Calculated properties

Ba2CrAmO6 (Fm-3m, #225) by r2SCAN+U -> fully spin-polarised energy range at the top of the valence band 0.16 eV, onset of opposite-spin states above the bottom of the conduction band 1.55 eV
MgFe2SbO6 (P1, #1) by r2SCAN+U -> fully spin-polarised energy range at the top of the valence band 1.08 eV, onset of opposite-spin states above the bottom of the conduction band 0.61 eV
K3PaBr6 (P21/c) by r2SCAN+rVV10 -> fully spin-polarised energy range at the top of the valence band 4.43 eV, onset of opposite-spin states above the bottom of the conduction band 0.08 eV
Na2HgF6 (Pnnm, #58) by DFT (r2SCAN) -> fully spin-polarised energy range at the top of the valence band 0.75 eV, onset of opposite-spin states above the bottom of the conduction band 4.21 eV
Ni2Mn3Cr(PO4)6 (P1, #1) by r2SCAN+U -> fully spin-polarised energy range at the top of the valence band 0.28 eV, onset of opposite-spin states above the bottom of the conduction band 0.24 eV
SrCuPdF6 (C2, #5) by r2SCAN+U -> fully spin-polarised energy range at the top of the valence band 0.37 eV, onset of opposite-spin states above the bottom of the conduction band 2.16 eV
Cs3SrPu2Cl9 (P-3m1, #164) by r2SCAN+U -> fully spin-polarised energy range at the top of the valence band 5.18 eV, onset of opposite-spin states above the bottom of the conduction band 0.15 eV
CsKUS3 (C2/c, #15) by r2SCAN+rVV10 -> fully spin-polarised energy range at the top of the valence band 1.16 eV, onset of opposite-spin states above the bottom of the conduction band 0.89 eV
K2NpCl7 (C2/c, #15) by r2SCAN+U -> fully spin-polarised energy range at the top of the valence band 0.05 eV, onset of opposite-spin states above the bottom of the conduction band 1.34 eV
TlPuSn2Br8 (P-1) by r2SCAN+U -> fully spin-polarised energy range at the top of the valence band 0.23 eV, onset of opposite-spin states above the bottom of the conduction band 1.31 eV
TlCaCrF6 (Imma, #74) by r2SCAN+U -> fully spin-polarised energy range at the top of the valence band 1.23 eV, onset of opposite-spin states above the bottom of the conduction band 1.26 eV
CaIrF6 (R-3, #148) by DFT (r2SCAN) -> fully spin-polarised energy range at the top of the valence band 0.30 eV, onset of opposite-spin states above the bottom of the conduction band 2.72 eV